Simulation summary

Mg2AgInSe4 [Cm], (010) surface, 6.4 Å film
functional: r2SCAN
ionization energy: 5.37 eV

Zn2SeTe [Cm], (0 1 0) face, 6.2-Å-thick slab
functional: HISS
ionization energy: 6.26 eV

SnGeO3 [P21/c], sheet, 1 layer
functional: LDA
ionization energy: 6.01 eV

Sr2SnO2S2 [C2/m], (010) surface, 9.5 Å film
functional: HSE06
ionization energy: 4.20 eV